Computed values

YTiO3F (C2/m, #12) by r2SCAN → bulk modulus B 93 GPa
t-tellurium by r2SCAN+rVV10 → bulk modulus B 25 GPa [observed: bulk modulus 23 GPa (298 K)]
V3WRu2 (P4/mmm, #123) by r2SCAN → bulk modulus B 262 GPa
GdNiAl4Ge2 (R-3m, #166) by r2SCAN → bulk modulus B 94 GPa
CuIn3P2Te2 (P-4m2, #115) by r2SCAN+rVV10 → bulk modulus B 61 GPa
Sr3Fe2PtO9 (P-3m1, #164) by r2SCAN+U → bulk modulus B 158 GPa
W3Cr (Fm-3m, #225) by r2SCAN → bulk modulus B 295 GPa
Mg3Ti2TaN6 (C2/m, #12) by r2SCAN → bulk modulus B 221 GPa
Ca3Lu4O9 (R3) by r2SCAN → bulk modulus B 134 GPa
Ba4Bi3ZnO12 (Im-3m, #229) by r2SCAN → bulk modulus B 122 GPa
EuPdZn (Pnma, #62) by r2SCAN → bulk modulus B 69 GPa
BaZnSiS4 (Fdd2, #43) by r2SCAN+rVV10 → bulk modulus B 42 GPa
Ti4Fe2As3 (Amm2, #38) by r2SCAN → bulk modulus B 149 GPa
La8AuGe5 (I-4) by r2SCAN → bulk modulus B 52 GPa
Sc6NiBi2 (P-62m) by r2SCAN → bulk modulus B 72 GPa
Nb5Al2C3 (R-3m) by r2SCAN → bulk modulus B 201 GPa
Sc2MgAg2Au2In (P-4m2, #115) by r2SCAN → bulk modulus B 100 GPa
KVP2S7 (C2) by r2SCAN → bulk modulus B 20 GPa
Cu3ScTe3 (R-3) by r2SCAN → bulk modulus B 52 GPa
EuCo2(AsO4)2 (R-3, #148) by r2SCAN+U → bulk modulus B 76 GPa
PbICl (lead chloroiodide) (Pnma, #62) by r2SCAN+rVV10 → bulk modulus B 25 GPa
Mn2HfTaO8 (Cmmm, #65) by r2SCAN+U → bulk modulus B 203 GPa
Sc3Mg3PtSi2 (P-62m, #189) by r2SCAN → bulk modulus B 89 GPa
InMoOF2 (P4/mmm, #123) by r2SCAN+U → bulk modulus B 110 GPa